Computed values

a-InGaZnO$_{4}$ (cooling rate 270 K/ps), O atom (bonded to 2 In, 1 Ga and 1 Zn; 3.52 Å from the defect) at an O vacancy (charge 0; the missing O was bonded to 3 In and 1 Ga; nearest metals In at 1.5 Å, In at 2.1 Å, In at 2.4 Å, Ga at 2.8 Å and In at 3.7 Å) by DFT-r2SCAN (remark: such values missed their lab check; a learned potential made the glass) => quadrupole coupling C_Q of ¹⁷O 4.85 MHz, field-gradient asymmetry η 0.40